Simulation summary

Within DFT-PBEsol, the (010) surface plane of marcasite-type RuSb2 in Pnnm (film thickness 16.7 Å) is found to have a surface energy of 1.34 J/m2.
The (10-10) surface plane of ZrSiC2 in P6_3mc (film thickness 14.2 Å) was studied in DFT-PBEsol, where its surface energy equals 1.05 J/m2.
Within WC, the (11-20) surface of Al3SbAs2 in P3m1 (8.3 Å film) (remark: doubtful: it includes the strain energy of another functional's geometry) is found to have a surface energy of 0.70 J/m2.
Within r2SCAN+rVV10, the (100) surface plane of VTaO4 in I-4m2 (film thickness 3.9 Å) (remark: doubtful: it includes the strain energy of another functional's geometry) is found to have a surface energy of 0.99 J/m2.
Within DFT-PBE, the (001) surface of Ni3Al4 in C2/m (9.1 Å film) is found to have a surface energy of 1.40 J/m2.
The (001) surface plane of orthorhombic LaTiO3 (film thickness 8.3 Å) was studied in SevenNet-l3i5 (machine-learned potential), where its surface energy equals 0.90 J/m2.
The (11-20) surface plane of MnCo in P-6m2 (film thickness 4.9 Å) was studied in DFT-PBEsol (remark: doubtful), where its surface energy equals 3.73 J/m2.
The (010) surface plane of W3GeSi5 in Fmm2 (film thickness 20.5 Å) was studied in MACE-MPA-0 (machine-learned potential), where its surface energy equals 2.00 J/m2.